Computed values

Compound  Symmetry  lab value  Method  Result
Cu5K2P3  R3m, no. 160  -  r2SCAN+rVV10  density 4.49 g/cm³; energy above competing phases 28 meV/atom; cohesive energy 3.59 eV/atom; states at Fermi level 0.35 per eV per atom
CuNb4Ti  P4/nmm, no. 129  -  DFT (r2SCAN)  density 7.95 g/cm³; energy above competing phases 18 meV/atom; cohesive energy 5.73 eV/atom; states at Fermi level 1.16 per eV per atom
SrMgZn4P4  P2/m  -  DFT (PBEsol)  density 4.46 g/cm³
ZnAsS3  C2/m, no. 12  -  vdW-DF3-opt2  density 3.79 g/cm³; energy above competing phases 177 meV/atom
Bi2LaO4Cl  P4/mmm, no. 123  -  DFT (r2SCAN)  density 7.61 g/cm³; energy above competing phases -55 meV/atom; cohesive energy 4.80 eV/atom
ScLiB2C2  P-3m1, no. 164  -  DFT (r2SCAN)  density 3.23 g/cm³; energy above competing phases 65 meV/atom; cohesive energy 6.05 eV/atom; states at Fermi level 0.17 per eV per atom
3R-AlCuO2  -  density = 5.104 g/cm³ (rhombohedral, X-ray)  DFT (r2SCAN)  density 5.14 g/cm³; energy above competing phases -30 meV/atom; cohesive energy 5.58 eV/atom
Cs2AgCuO2  C2/m  -  r2SCAN+rVV10  density 4.81 g/cm³; energy above competing phases 49 meV/atom; cohesive energy 3.39 eV/atom
PbHfLu  P4/nmm, no. 129  -  DFT (r2SCAN)  density 12.24 g/cm³; cohesive energy 4.90 eV/atom; states at Fermi level 0.44 per eV per atom
InNaS2  R-3m, no. 166  -  DFT (r2SCAN)  density 3.99 g/cm³; energy above competing phases -72 meV/atom; cohesive energy 3.45 eV/atom
inverse perovskite AlSc3N  -  -  DFT (PBEsol)  density 3.50 g/cm³; states at Fermi level 0.46 per eV per atom
RhPoBr  C2/m, no. 12  -  r2SCAN+rVV10  density 8.38 g/cm³; energy above competing phases -37 meV/atom; cohesive energy 3.67 eV/atom
BeHoSi  P63/mmc, no. 194  -  DFT (r2SCAN)  density 6.51 g/cm³; energy above competing phases -55 meV/atom; states at Fermi level 0.39 per eV per atom
Tl2TeO3  P3, no. 143  -  DFT (r2SCAN)  density 7.37 g/cm³; energy above competing phases 59 meV/atom; cohesive energy 3.43 eV/atom
BeKAs  C2/m, no. 12  -  DFT (r2SCAN)  density 2.79 g/cm³; energy above competing phases -103 meV/atom; cohesive energy 3.06 eV/atom
NaLi2Bi  Fm-3m  -  DFT (r2SCAN)  density 4.85 g/cm³; energy above competing phases -9 meV/atom; cohesive energy 2.23 eV/atom